InGaZnO<sub>4</sub> in a low-density amorphous state at 4.75 g/cm³, O atom (bonded to 1 In and 2 Ga; 3.49 Å from the defect) at interstitial H (charge +1; as a hydroxyl; nearest metals Ga at 2.6 Å, In at 2.8 Å, Ga at 2.9 Å, Zn at 3.0 Å and Zn at 3.4 Å); LAK on r2SCAN geometries (remark: such values missed their lab check; a learned potential made the glass); quadrupole coupling C_Q of ¹⁷O: 4.56 MHz